DFT results

r2SCAN meta-GGA run on V6Mo2Mn (C2/m), (001) slab, 6.3 Å slab finished: avg. NN distance rNN = 2.397 Å, distance between the top and bottom atomic planes of the slab = 5.309 Å, shortest interatomic contact = 2.329 Å
vdW-DF3-opt2 run on AuTlS2 (P4/mbm), (100) slab, 7.4 Å slab finished: electron affinity = 5.11 eV
HSE06 hybrid DFT run on Cu2C3S3 (P-1), Bi at the Cu position (site 1 of 3), 25% Bi doping finished: electronic DOS in a window of about ±0.4 eV centered on the Fermi energy = 0.176 states/eV per atom
HSE12 run on CsLiTlBi (R3m), (11-20) surface, 9.8 Å film finished: electron affinity = 2.36 eV
DFT (PBEsol) run on PtPd5 (C2/m), (100) surface, 9.0 Å film finished: γ_surf = 1.70 J/m^2
HSE06 hybrid DFT run on Rh3CuAl2 (P4/mmm), neutral Al vacancy, 24-atom simulation cell finished: electronic DOS in a window of about ±0.4 eV centered on the Fermi energy = 0.408 states/eV per atom
PET-OMat-S+D3(BJ) (machine-learned potential) run on GaAlPSb (P2/m) finished: lowest zone-center optical phonon frequency (negative if imaginary) = 13.13 cm⁻¹
r2SCAN meta-GGA run on ZrTiVN3 (P3m1), C at the N position (next to 3 Ti and 3 V), substitution level 1/12 finished: lattice parameter a = 3.075 Å, c-axis lattice parameter = 7.434 Å, mean distance between the dopant and its 6 nearest neighbours = 2.066 Å, relative change in volume per atom = 0.619 %